First-principles data

According to SevenNet-l3i5 (machine-learned potential), Pt2BiSbAs2 in P2_1, No. 4 has a modulus of rigidity (Hill average) of 27.28 GPa, a Young's modulus (Voigt–Reuss–Hill average) of 75.19 GPa, a maximum zone-centre phonon frequency ω_max of the modelled cell of 205.2 1/cm, a mixing energy relative to PtSbAs and PtBiAs in the P213 structure of 7.521 meV per atom, a Poisson's ratio (Hill) of 0.378 and a polycrystalline longitudinal sound velocity of 3.539 km/s.